Mg₂HgSe₃ (Cc), Tl incorporated on the Hg sublattice, 1 of 6 replaced / optB86b-vdW (remark: doubtful: it includes the strain energy of another functional's geometry) / substitutional energy: 0.36 eV
TiMo3S5Se3 (P3m1), Te substituting for Se (site 3 of 3), 1 in 9 / MS-B86bl (remark: doubtful: it includes the strain energy of another functional's geometry) / substitutional energy: 0.59 eV
Mg₂PtGaO₆ (R3), Cd incorporated on the Ga sublattice, 1 of 4 replaced / MACE-MPA-0 (machine-learned potential) / substitutional energy: 3.20 eV
CaIrB (C2/m), Ta incorporated on the Ca sublattice, 1 of 12 replaced / PET-MAD-S 1.6 (machine-learned potential) (remark: doubtful) / substitutional energy: 2.36 eV
Au5Cu4Al (P4/mmm), Hg substituting for Au (next to 2 Au and 8 Cu), 1 in 20 / r2SCAN+SOC (remark: doubtful: it includes the strain energy of another functional's geometry) / substitutional energy: 0.36 eV
Ga₄PSb₃ (R3m), In incorporated on the Ga sublattice (site 1 of 4), 1 of 16 replaced / r2SCAN+D3(BJ)-ATM / substitutional energy: 0.41 eV
AlB2-type chromium diboride, Ti incorporated on the Cr sublattice, 1 of 8 replaced / SevenNet-0 (machine-learned potential) / substitutional energy: -2.41 eV
In₃P₂As (P1), S incorporated on the P sublattice (site 1 of 3), 1 of 12 replaced / SevenNet-0 (machine-learned potential) / substitutional energy: -0.54 eV